Formula  System  Method  Remark  O-C bond distance [Å]  Adsorbate–substrate bond distance d(O–Zr) [Å]  d(H···A) of the H-bond accepted from O [Å]  z − z(top heavy atom of the adsorbate-free surface) [Å]
hydroxylated monoclinic ZrO2(-111), with 4.5 bridging OH per nm²  O atom (bonded to C, and to Zr of the surface; accepting an H bond from O) of intact adsorbed hexafluoroacetylacetone (enol), coverage 0.75 per nm²  r2SCAN+rVV10  at best metastable, as a reacted form is lower; a bond of the surface opens  1.36  2.15  1.55  0.4